Simulation summary

- antipolar Pbca phase of ZrO2 with uncompensated oxygen vacancies at 3.12% of the oxygen sites, clamped to the polar phase's (111) plane at 0% biaxial strain, in its own lowest orientation, Zr32O62 cell: r2SCAN+rVV10 (remark: not checked against measurements) ΔE vs. polar Pca21 film -15.4 meV per formula unit
- an O vacancy with added N near the interface of amorphous Al2O3 on amorphous InGaZnO4, 1.6 Å into the amorphous InGaZnO4 from interface 2: HSE06 (remark: one site in one model; shallow levels aren't counted; includes a wider rearrangement of the stack; a more oxidized form may be more stable) stable charge state at the VBM of amorphous InGaZnO4 5 e
- reaction Co(iPr-dad)2* → Co(CH3CH(CH3)NCHCNCH(CH3)CH3)(iPr-dad)* + H* on Co/Si-terminated CoSi(100) precovered with 3.8 I per nm², 1.56 nm² cell, iPr-dad: 1,4-diisopropyl-1,4-diazabutadiene: r2SCAN+rVV10//rev-vdW-DF2 (remark: the same calculation in rev-vdW-DF2 missed its lab check on clean surfaces' barriers; the energy of spin polarization is rev-vdW-DF2's; the search may have missed a lower arrangement of the layer; any barrier to entering the layer is left out; the slab's lower magnetic state isn't used) TS energy vs. gas-phase reactant -1.24 eV
- a free-standing (0001) film of 6 cation layers cut from hexagonal (P-3m1) La2O3, indexed on a 3.9 × 3.9 × 6.1 Å cell, 2×2 cell, bare, doped with 2 Sr for La and 1 O vacancy per 53 Å² cell, dopants in the second cation layer: r2SCAN+rVV10 (remark: not checked against measurements) solution energy (taking up rock-salt SrO and giving off hexagonal La2O3) 0.689 eV per Sr, vacuum-level offset of the doped film minus that of the undoped film (dopant-side face relative to the opposite face) 0.19 eV